compound, case, functional, remark, reaction energy of ligand uptake [eV]
fluorinated m-ZrO2(-111) with 18.0 F/nm², "reaction Zr(OCH3)3* + F* + CH3OH(g) → Zr(OCH3)4* + HF(g) at a top Zr atom (originally bonded to 6 F; already out on the surface, 6.4 Å from its lattice site), after surface restructuring, in a cell of 1.33 nm²", r²SCAN+rVV10, "not checked against measurements; includes a rearrangement of the surface; the surface has many rebuilt forms, and lower ones may exist; the surface is metastable, as it has a lower form", 0.35